DFT results

According to PBE+D3(BJ), a nanosheet of InGaS₂ (space group P-3m1) (N = 2 layers) has a hole eff. mass (directional harmonic avg.) of 5.009 mₑ.
According to PBE+D3(BJ), a sheet of SnCuO2 (space group P4mm) (3 layers) (remark: doubtful) has an electron work function of 5.12 eV.
According to PBEsol, Zr on the Ga site in Sc₂GaN₃ (space group I4/mmm) (on 1 of 5 sublattice sites) has a substitutional energy of -3.83 eV.
According to MACE-MPA-0 (machine-learned potential), Cd₂ZnSTe₂ (space group Imm2) has a volume of 30.7 Å³/atom.
At the PBEsol level, a nanosheet of Bi₄TeS₅ shows an electron effective mass of 0.14 mₑ.
At the PBEsol+D3(BJ) level, the (0001) surface of Ti2O3 (space group R-3c) (6.9 Å film) shows a surface energy per unit area of 2.43 J/m^2.
At the HSE06@PBE level, a (110)-oriented surface of chalcopyrite silver gallium sulfide (space group I-42d) (4.1 Å thin film) shows a calculated band gap of 3.52 eV. As measured, bulk AgGaS2 (I-42d) has a band gap of 2.62 eV (298 K).
At the LDA level, LuInScAlO₆ (space group R3) shows a calculated band gap of 3.49 eV.
At the PBEsol level, a (100)-oriented surface of HfTiN (space group Cmmm) (7.0 Å thin film) shows an electron work function of 3.65 eV.
At the r2SCAN level, a (010) slab of Fe₂Co (approximately 8 Å thick, {110} in cubic notation, with copper replacing the outermost iron) shows a magnetic moment of 1.53 Bohr magnetons per atom.
According to r2SCAN, a (100)-oriented surface of MgCd₂S₃ (space group Pmn2₁) (4.1 Å thin film) has a calculated min. direct gap of 2.974 eV.
At the PBE level, HfSnS₄ (space group Imma) (remark: doubtful: it includes the strain energy of another functional's geometry) shows a ΔHf of -0.88 eV atom⁻¹.
At the PBE level, HfZrGeSiO₈ (space group I-4) shows a calculated band gap of 4.05 eV.
According to PBE, a (100)-oriented surface of Y₃Al₂ (space group P4₂/mnm) (12.4 Å thin film) has an electron work function of 3.25 eV.
According to MACE-MPA-0 (machine-learned potential), In₄Al₃GaO₁₂ (space group R3) has a θD from elastic constants of 561.1 K.
At the LDA level, Fe₂PBr (space group P4mm) (remark: doubtful: it includes the strain energy of another functional's geometry) shows a ΔHf of -0.11 eV atom⁻¹.